DFT results

formula & space group & case & method & remark & result \\
\hline
lithium–rhodium neutral-atom pair in isolation & - & energetically most favorable electronic state identified & scalar-relativistic r2SCAN & - & highest occupied orbital energy (1.4 Å apart) -3.37 eV; highest occupied orbital energy (1.5 Å apart) -4.26 eV; highest occupied orbital energy (1.6 Å apart) -4.01 eV; highest occupied orbital energy (1.8 Å apart) -3.78 eV; highest occupied orbital energy (2 Å apart) -3.97 eV \\
gaseous Cu(C2H5)(acac) & - & acac: acetylacetonate & ωB97M-V//ωB97X-D3(BJ) & - & ground-state spin multiplicity 2 \\
N diffusing outward at the Mo(110) surface & - & N_sub → N_ads between lowest-energy sites, starting depth ≤ 2.15 Å, weakest-bound of 6 adatoms per cell (10.7 nm⁻²), the rest coadsorbed & RPBE + harmonic transition-state theory on rescaled rev-vdW-DF2 geometries and vibrations & not checked against measurements; the saddle leads to a state with another adatom moved & log10 of the rate constant in s⁻¹ (200 °C) -4.1; log10 of the rate constant in s⁻¹ (300 °C) -1.1; log10 of the rate constant in s⁻¹ (400 °C) 1.0 \\
clean germanium (100) surface with buckled Ge-Ge dimers and p(2×2) periodicity & - & etch step (*Ge)2(*GeCl)GeCl → the surface without it + GeCl2(g) (GeCl2 leaving, with its neighbour's Cl; once the site has reacted with 1 Cl2), 1.28 nm^2 surface supercell & HSE06-D3(BJ)//r2SCAN+rVV10 & not checked against measurements; for the first to leave a perfect terrace; it's only for a move to another site; other bonds change too & reaction energy (to the adsorbed products, before desorption) 2.38 eV \\
WSi₂ & I4/mmm & copper-on-tungsten substitution, rich limits from the elemental reference phases or the onset of spontaneous vacancy formation, neglecting secondary compound phases & PBEsol on r2SCAN geometries & not checked against measurements; may not be converged with the cell's size & solution energy (W-rich, Cu from bulk Cu) 2.88 eV; solution energy (Si-rich, Cu from bulk Cu) 1.54 eV \\
low-density non-crystalline InGaZnO₄ (mass density 4.75 g/cm³) & - & O atom (bonded to 1 In, 2 Ga and 1 Zn; 3.86 Å from the defect) at interstitial H (charge -1; as a hydroxyl; nearest metals Ga at 2.4 Å, In at 2.5 Å, In at 2.6 Å, In at 2.8 Å and Ga at 3.0 Å) & LAK on r2SCAN geometries & such values missed their lab check; a learned potential made the glass; it may ionize in a larger cell; metals trap two of the electrons, and in HSE06 such forms are almost never as stable as charge +1; the sign means little, as η is near 1 & quadrupole coupling C_Q of ¹⁷O -3.24 MHz \\
NiAl(110) slab with Al/Ni termination and a CH₃CH(CH₂)CH₃ adsorbate layer & - & cell cross-section 0.94 nm^2 & r2SCAN+rVV10//rev-vdW-DF2 & not checked against measurements; the surface itself rearranges; a forced packing, past saturation & mean formation energy per adsorbate (6.4 per nm², against CH4(g) and H2(g)) 3.69 eV \\
clean 2×1-reconstructed Si(001) surface & - & band of the symmetric stretch of H bonded to two Si (one mode per cell) at the reacting site after the step Si2H6(g) → Si2H5* + H* (at the two atoms of one dimer (bare Si and bare Ge)), supercell cross-section 2.4 nm² & GGA-PBEsol & the product may have lower forms & harmonic wavenumber 970 cm-1 \\
In₀.₅Ga₀.₅As(110)–Al₂O₃ interface structure & - & O atom (bonded to 3 Al at 1.75 to 1.84 Å; 4.0 Å into the amorphous Al2O3 from the interface) in a stack & r2SCAN ΔSCF on HSE06 geometries & atoms' shifts narrowly missed their lab check; one small model of the interface; the alloy is an ordered stand-in & core-level O 1s binding-energy shift (relative to the mean line inside the amorphous Al2O3) 0.40 eV \\
monoclinic HfO₂ & - & boron at an interstitial site, N↑ − N↓ equivalent to 0 μB at q = -1 and 1 μB at q = -2 & r²SCAN & one charge is never the lowest (negative U); this method missed its lab check & transition level above valence band (-1/-2) 4.30 eV; transition level below conduction band (-1/-2) 0.29 eV \\
EtCpH adsorbed on Ni/Si-terminated NiSi(010) (axes b < a < c) & - & EtCpH: 1-ethylcyclopentadiene & rev-vdW-DF2 & this method missed its lab check & adsorption energy (negative if bound) -2.44 eV; formation energy (against CH4(g) and H2(g)) 4.67 eV \\
isolated Au atom on suspended pristine single-layer h-BN & - & adsorption site, 72-atom periodic sheet & HSE06+rVV10 on r2SCAN+rVV10 geometries & - & highest filled level relative to the vacuum (on the atom's side) -5.37 eV; lowest empty level relative to the vacuum (on the atom's side) -3.53 eV \\
Cu self-adatom on Cu(111) with 25 at.% Ti in the outermost layer & - & - & transition-state theory on r2SCAN+rVV10 & not checked against measurements; the added element's arrangement is assumed & rate per path of hopping in the easiest direction (25 °C) 8700 s⁻¹; rate per path of hopping in the easiest direction (100 °C) 450000 s⁻¹; rate per path of hopping in the easiest direction (250 °C) 3.9e+07 s⁻¹; rate per path of hopping in the easiest direction (400 °C) 4.7e+08 s⁻¹ \\
amorphous In-Ga-Zn oxide (In:Ga:Zn = 1:4:1) & - & O atom (neighbours Ga at 1.82 Å (which has 5 O), Ga at 2.05 Å (4 O), In at 2.21 Å (4 O); 2.05 Å from the defect) at an O vacancy holding one H (charge -1; as H on metal; the missing O was bonded to 3 Ga; nearest metals Ga at 1.8 Å, Ga at 2.0 Å, Ga at 2.3 Å, In at 2.8 Å and Ga at 2.9 Å) & LAK ΔSCF on r2SCAN geometries & not checked against measurements; a learned potential made the glass; metals trap two of the electrons, and in HSE06 such forms are almost never as stable as charge +1; includes a lasting rearrangement of the glass; without the cell's charged background, about 0.2 eV higher per unit of positive charge & core-level O 1s binding-energy shift (relative to its element's mean in the defect-free film) -0.17 eV \\
the reaction cyclo[C(CCH3)CHCH(O)CHCH]* → cyclo[C(CCH2)CHCH(O)CHCH]* + H* on Ru(10-11) & - & - & harmonic transition-state theory on r2SCAN+rVV10//rev-vdW-DF2 & the same calculation in rev-vdW-DF2 missed its lab check on barriers & log10 of the forward rate constant in s⁻¹ (200 °C) 10.4; log10 of the forward rate constant in s⁻¹ (300 °C) 10.8; log10 of the forward rate constant in s⁻¹ (400 °C) 11.0; log10 of the backward rate constant in s⁻¹ (300 °C, per site at unit coverages) 6.1 \\
rock-salt TiN Σ3 (110)/(114)[11̄0] asymmetric tilt grain boundary & - & - & r²SCAN & not checked against measurements & work of separation 3.54 J/m² \\
a single Mo adatom on W(110) with Ag in a quarter of its top layer & - & - & GGA-PBEsol & not checked against measurements; the added element's arrangement is assumed & hopping diffusion barrier in the easiest direction 2.022 eV; barrier for exchange with a surface atom 1.726 eV \\
an isolated pair of neutral Ti and Rb atoms & - & lowest electronic state found, spin-unrestricted & scalar-relativistic r2SCAN & - & net number of unpaired spins (1.3 Å apart) 3; net number of unpaired spins (1.4 Å apart) 3; net number of unpaired spins (1.5 Å apart) 3; net number of unpaired spins (1.6 Å apart) 3; net number of unpaired spins (1.8 Å apart) 3; net number of unpaired spins (2 Å apart) 3 \\
(Sr_Hf, V_O) defect pair at the 180° domain wall parallel to (100) in the polar orthorhombic Pca2₁ phase of HfO₂ & - & with the tetragonal pattern reversed and the polar layers in register, charge 0, defect at (0, 0, 0) and (0.25, -0.25, 0.25) of the non-polar parent's cell, 3-fold O site, one defect per 51 Å² of wall & HSE06 on r2SCAN+rVV10 geometries & not checked against measurements; the wall slides freely from some places & binding energy to the wall (positive if they attract) 1.434 eV \\
dissociation of adsorbed CH₃NH into CH₃N* and H* on Si-terminated TaSi₂(101̄2) & - & - & RPBE//rev-vdW-DF2 & - & activation barrier from the adsorbed reactant 1.23 eV \\
8-formula-unit anatase TiO₂ cell containing 1 P_Ti and 1 N_O & - & energetically preferred among sampled configurations, mechanically free, P1 structure, axes a ≤ b of the anatase parent cell & r2SCAN+rVV10 & not checked against measurements & lattice constant a 3.698 Å; lattice constant b 3.831 Å; lattice constant c 9.681 Å; volume per formula unit 34.29 Å³; largest deviation of a cell angle from 90° 0.7 degrees \\
a regular In-O bond near the interface of amorphous Al2O3 on amorphous In3GaZn2O8 & - & 1.7 Å into the amorphous In3GaZn2O8 from interface 1, total charge 0, reaction: In-O + H2 → In-H + H-O & HSE & one path at one site in one model; not checked against measurements & forward barrier 0.45 eV; reverse barrier 0.07 eV; reaction energy (final less initial state) 0.38 eV \\
amorphous Al₂O₃ with 7.2×10¹⁴ OH/cm² & - & H2 adsorbed on a full inhibitor layer of aniline (bound by aniline + OH* → C6H6N* + H2O; 4.5 per nm²), simulation cell cross-section 1.11 nm² & r2SCAN+rVV10 & this method missed its lab check on layers' densities and losses; one patch of a glass that a learned potential made; the slab has a lower form & molecular adsorption energy (negative if bound) -0.06 eV \\
A-type La₂O₃ & - & chlorine-on-oxygen substitution, lattice site of multiplicity 1 and Wyckoff letter a, bonded to 6 La and 6 O, bond lengths averaging 2.94 Å & DD-RSH-CAM & this charge state isn't settled & distance from the Cl atom to its nearest neighbour, La (charge -1) 2.90 Å; displacement of the Cl atom from the lattice site (charge -1) 0.00 Å \\